Computed values

formula; symmetry; system; functional; remark; result
Ag4 Au5; I4/mmm, tetragonal; (100) surface, film thickness 13.0 Å; r²SCAN+D4; -; surface energy σ 1.37 J/m2
Co2 Pt1 Te6; P-31m, trigonal; -; DFT-PBEsol; -; minimum optical phonon frequency ω_min at the Γ point (imaginary modes negative) 82.55 cm⁻¹
YIn6; -; (100) film, about 10 Å thick, with Sn for the outermost In; DFT-HSE06; -; calculated bandgap energy 0.00 eV
Fe2 Ni1 Se4; C2/m, monoclinic; (001) surface, film thickness 10.4 Å; DFT-r2SCAN; doubtful; magnetic moment 0.92 μB/atom
Co1 Cr1 Ta2; P4/mmm, tetragonal; -; DFT-PBEsol; -; cell volume per atom 14.0 Å^3/atom
LuPd2Si2; I4/mmm; -; DFT-r2SCAN; -; "a-axis length 4.076 Å; c 9.936 Å"
Mo2 Ta1 W1; P4/mmm, tetragonal; V_W^{0}, 32-atom host supercell; DFT-r2SCAN; -; DOS near EF (about ±0.4 eV) 0.616 states/eV per atom
Fe1 In1 Zr2; -; slab model of the (110) surface, ≈9-Å-thick layer with the outermost In substituted by Ga, indices in the ordered crystal's lattice basis; DFT-r2SCAN; -; DOS near EF (about ±0.2 eV) 0.589 states/eV per atom
LaAs2; P21/c; (010) surface, 3.4 Å film; DFT-r2SCAN; doubtful; work function Φ 3.56 eV
Au1 Fe1 Zn1; P4/nmm, tetragonal; -; AM05; -; "DOS near EF (about ±0.4 eV) 0.583 states/eV per atom; spin polarization near the Fermi level -37.36 %; maximum local spin moment 2.447 μB"
Cd1 O4 Rb2 Zn2; C2/m, monoclinic; (110) surface, film thickness 13.1 Å; DFT-HSE06; -; conduction band minimum below the vacuum level 1.71 eV
Ca2NiCuSn4; Amm2; -; DFT-PBEsol; -; DOS near EF (about ±0.2 eV) 0.376 states/eV per atom
ordered CdSe0.2S0.4Te0.4; Cm, monoclinic; -; SevenNet-l3i5+D3(BJ) (machine-learned potential); -; cell volume per atom 29.3 Å^3/atom
Ga1 P1 Sb1 Sr2; P21/m, monoclinic; (100) surface, film thickness 20.9 Å; mBEEF; doubtful: the cells may differ in a second way, such as a distortion that only some of them made, so their differences needn't come from the stated change; work function Φ 3.22 eV
Ag5Al4; I4/mmm; (110) surface, 12.3 Å film; r²SCAN+rVV10; -; work function Φ 4.54 eV
ordered Cd0.2Zn0.8Se0.8Te0.2; Imm2, orthorhombic; (010) surface, film thickness 6.2 Å; DFT-PBEsol; -; conduction band minimum below the vacuum level 3.86 eV
In1 Pt2 Sc3; P4/mmm, tetragonal; (110) surface, film thickness 9.3 Å; DFT-r2SCAN; -; DOS near EF (about ±0.2 eV) 0.589 states/eV per atom
ordered Ge0.75Si0.25; Pmm2, orthorhombic; (010) surface, H-terminated 6.5 Å slab; r²SCAN+D3(BJ); -; conduction band minimum below the vacuum level 3.49 eV
Al1 In2 P3; Pm, monoclinic; V_P^{0} (site 6 of 6), supercell size: 24 atoms, reference: pure elements; MACE-MPA-0 (machine-learned potential); -; formation energy E_f 2.48 eV
KBa2BiO; P4/mmm; neutral K vacancy, 40-atom cell, from the pure elements; AM05; doubtful: it includes the strain energy of another functional's geometry; formation energy E_f 1.30 eV
Au4 Cu3 Zn1; C2/m, monoclinic; Ni_Cu (next to 8 Au and 4 Zn), 1 of 12 replaced; DFT-r2SCAN; -; substitution energy 0.25 eV
Sn3Ge2S2Se8; P-3m1; Cl substituting for S, 1 in 6; optB86b-vdW; -; DOS near EF (about ±0.4 eV) 0.378 states/eV per atom
ordered AlP0.5As0.5; P-4m2, tetragonal; Te_As, 1 of 8 replaced; DFT-PBEsol; -; "calculated largest energy gap near the Fermi level 1.161 eV; calculated ε(lowest unoccupied) − ε(highest occupied) 0.000 eV"
Rh1 W1; Pmma, orthorhombic; (100) surface, film thickness 13.2 Å; r²SCAN+rVV10; -; work function Φ 4.90 eV